r2SCAN+rVV10 run on Si(100)-(2×1) saturated with coadsorbed NH2 and H (one of each per dimer, NH2 in a same-side arrangement along the row), etch step (*Si)2(*SiH)Si(NH2) + HBr(g) → (*Si)2SiBr(NH2) + *SiH2 (HBr breaking the Si-Si dimer bond), A_cell = 1.18 nm² finished: Si-Br distance at the transition state (a bond that the reaction forms) = 3.41 Å, Si-H distance at the transition state (a bond that the reaction forms) = 1.77 Å, Br-H distance at the transition state (a bond that the reaction breaks) = 1.90 Å, Si-Si distance at the transition state (a bond that the reaction breaks) = 2.85 Å, lower bound on the transition state's imaginary frequency = 585 cm-1